Simulation summary

Within r2SCAN meta-GGA, Ca4H6O [P42/nmc, tetragonal] is found to have an E_f of -1.10 eV per atom.

NiAu5Ga4 [C2/m, monoclinic] was studied in r2SCAN meta-GGA, where its dNN(Ni–Ga) equals 2.40 Å and its dNN(Au–Ga) equals 2.59 Å.

CaCoGa2 [R-3m] was studied in r2SCAN meta-GGA, where its resistivity × MFP, worst axis equals 133 ×10⁻¹⁶ Ω m².

Within r2SCAN meta-GGA, Hf2NiAl8 [P4/mmm, tetragonal] is found to have a single-crystal elastic constant C11 of 223 GPa, a single-crystal elastic constant C12 of 48.7 GPa, a single-crystal elastic constant C13 of 76.7 GPa, a single-crystal elastic constant C33 of 205 GPa, a single-crystal elastic constant C44 of 68.4 GPa and a single-crystal elastic constant C66 of 78.0 GPa.

Hf2TaAlB8 [P6/mmm, hexagonal] was studied in r2SCAN meta-GGA, where its average interband contribution to Im(ε) in the 800–2500 nm range equals 29.

SrAuIn [P-6m2, hexagonal] was studied in r2SCAN meta-GGA, where its partial DOS of Sr 4d states at EF per eV and Sr atom equals 0.38, its partial DOS of Au 5d states at EF per eV and Au atom equals 0.077, its partial DOS of In 5s states at EF per eV and In atom equals 0.048 and its partial DOS of In 5p states at EF per eV and In atom equals 0.92.

Sr2FeAlO5 [Cmc21, orthorhombic] was studied in r2SCAN+U, where its computed energy band gap equals 2.66 eV.

Within r2SCAN meta-GGA, Zr3Nb2Ir3 [P63/mcm, hexagonal] (remark: metallic, and in good metals electrons carry most of the heat) is found to have a bulk modulus divided by modulus of rigidity of 2.68, a speed of longitudinal sound waves of 4.99 km s⁻¹, a sound velocity vT (shear mode) of 2.49 km s⁻¹, an average speed of sound of 2.79 km s⁻¹, a θD of 315 K and a minimum lattice thermal conductivity of 0.80 W/(m·K).

Cu6AuGa2 [Immm, orthorhombic] was studied in r2SCAN meta-GGA, where its width of the hyperbolic region equals 0.00 eV and its average interband contribution to Im(ε) in the 800–2500 nm range equals 44.

Within r2SCAN meta-GGA, Tl2TiW3O12 [R-3m, rhombohedral] is found to have a hole eff. mass (ab plane) of 3.2 m0 and a mh* along c of 1.6 m0.

Y4Pd3Ga [Pmm2, orthorhombic] was studied in r2SCAN meta-GGA, where its mean Bader charge on yttrium atoms equals 1.63 e, its mean Bader charge on palladium atoms equals -1.69 e and its mean Bader charge on gallium atoms equals -1.42 e.

BiAlS [C2/m, monoclinic] was studied in r2SCAN+rVV10, where its modulus of rigidity (G) equals 9.4 GPa, its Young modulus equals 24.7 GPa, its Poisson's ratio equals 0.32, its density ρ equals 5.28 g/cc, its bulk modulus (K) equals 20.2 GPa and its elastic anisotropy index Aᵁ equals 14.

FeP4O11 [P-1] was studied in r2SCAN+U, where its single-crystal elastic constant C45 equals 2.0 GPa, its single-crystal elastic constant C46 equals -1.4 GPa and its single-crystal elastic constant C56 equals 0.1 GPa.

Ba2SnTe2Se2 [P21/m, monoclinic] was studied in r2SCAN+rVV10, where its electron effective mass at 2° from the c axis equals 0.19 m0, its me* along b equals 1.3 m0 and its effective mass of electrons at an angle of 2° to the normal of the (100) plane equals 1.4 m0.

Within r2SCAN+U, Sr2MnCmO6 [P21/c, monoclinic] is found to have a m(Mn) of 2.84 μB and a μCm of 5.58 μB.

SrPd9Ge2 [I41/amd, tetragonal] was studied in r2SCAN meta-GGA, where its perceptual lightness L* equals 81, its colour parameter a* equals 2, its yellowness (b*) equals 1 and its C* (CIELAB color) equals 2.

Within r2SCAN+U, TlPuTeO6 [Ima2, orthorhombic] is found to have a dNN(Te–O) of 1.90 Å, a dNN(Pu–O) of 2.07 Å and a dNN(Tl–O) of 2.76 Å.

Within r2SCAN meta-GGA, Y6PN2S2 [C2/m] is found to have an imaginary part of the interband dielectric function at 0.5 eV of 35, an imaginary part of the interband dielectric function at 0.75 eV of 18, an imaginary part of the interband dielectric function at 1 eV of 13, an imaginary part of the interband dielectric function at 1.25 eV of 13, an imaginary part of the interband dielectric function at 1.5 eV of 13 and an imaginary part of the interband dielectric function at 2 eV of 7.0.

Ac3AlVS7 [P63, hexagonal] was studied in r2SCAN + SOC, where its MCA constant equals -0.071 MJ/m³ and its magnetocrystalline energy equals -0.13 meV per magnetic atom.

Within r2SCAN meta-GGA, Ca2Mn3CuGe4 [P-4m2] is found to have a dNN(Cu–Ge) of 2.49 Å, a dNN(Mn–Ge) of 2.49 Å, a NN Ge–Ge separation of 2.53 Å and a dNN(Ca–Ge) of 3.20 Å.

Y3Ni2Ge4 [C2/m, monoclinic] was studied in r2SCAN meta-GGA, where its main component Vzz of the EFG tensor at Ni equals 1.40 ×10²¹ V/m², its ηQ(Ni) equals 0.23, its modulus of the nickel nuclear quadrupole coupling e²Qq/h equals 5.48 MHz and its maximum nickel nuclear quadrupole resonance (NQR) frequency equals 2.77 MHz.

Sc3Se2S [Immm] was studied in r2SCAN meta-GGA, where its absorption cross section per particle volume (C_abs/V) for a small sphere immersed in water, 400 to 700 nm equals 38 μm²/μm³ and its absorption cross section per particle volume (C_abs/V) for a small sphere immersed in water, 700 to 1350 nm equals 7.9 μm²/μm³.

Na2BiPaO6 [R3, rhombohedral] was studied in r2SCAN meta-GGA, where its dNN(Bi–O) equals 2.09 Å, its dNN(Pa–O) equals 2.15 Å and its dNN(Na–O) equals 2.37 Å.

K3Mg2PaO6 [C2/m] was studied in r2SCAN meta-GGA, where its E_f equals -2.70 eV per atom.

Within r2SCAN+rVV10, La4GeBiSe2 [P2/m] is found to have a computed electronic band gap Eg with SOC included of 0.00 eV.

CaRhSb [Pnma, orthorhombic] was studied in r2SCAN meta-GGA, where its average atomic basin volume of calcium from Bader analysis equals 13.6 Å^3, its average atomic basin volume of rhodium from Bader analysis equals 24.3 Å^3 and its average atomic basin volume of antimony from Bader analysis equals 27.1 Å^3.

Within HSE06 hybrid DFT, Nb3I7Cl [P3m1, trigonal] is found to have a computed direct band gap of 1.12 eV.

Within r2SCAN meta-GGA, SrAu8Bi3 [R3m] is found to have an ωp of 2.43 eV, a Fermi-surface rms average of vF of 4.28 ×10⁵ m/s, a ρ0λ product of 38.6 ×10⁻¹⁶ Ω m², a ħω_p,min of 2.34 eV, a max. plasma freq. of 2.59 eV and a best-axis ρλ of 38.2 ×10⁻¹⁶ Ω m².

RuCuAl [Cmmm] was studied in r2SCAN meta-GGA, where its imaginary part of the interband dielectric function at 0.5 eV equals 39, its imaginary part of the interband dielectric function at 0.75 eV equals 42, its imaginary part of the interband dielectric function at 1 eV equals 31, its imaginary part of the interband dielectric function at 1.25 eV equals 20, its imaginary part of the interband dielectric function at 1.5 eV equals 21 and its imaginary part of the interband dielectric function at 2 eV equals 23.

MgV6O5F19 [P1, triclinic] was studied in r2SCAN+U+rVV10, where its V 3d orbital occupancy per atom equals 2.7, its occupied V 3d band centre relative to the VBM equals -5.26 eV, its O 2p orbital occupancy per atom equals 4.6, its occupied O 2p band centre relative to the VBM equals -4.33 eV, its F 2p orbital occupancy per atom equals 5.5 and its occupied F 2p band centre relative to the VBM equals -4.85 eV.

Within r2SCAN meta-GGA, In4Sn4Bi [I4/mmm, tetragonal] is found to have a DOS(EF) of 0.46 per eV per atom.

Sr3Ag3Zn2 [Cmcm, orthorhombic] was studied in r2SCAN meta-GGA, where its dNN(Ag–Zn) equals 2.69 Å and its dNN(Sr–Ag) equals 3.25 Å.